1. monoclinic ZrO₂ [P2₁/c, No. 14], point defect In_{Zr}: DD-RSH-CAM (remark: this charge state isn't settled) closest indium–oxygen distance, charge state -1 2.11 Å, off-center distance of the In dopant, charge state -1 0.05 Å
2. alpha-SnO, point defect In_{Sn}: DD-RSH-CAM closest indium–oxygen distance, charge state -1 2.35 Å, off-center distance of the In dopant, charge state -1 0.14 Å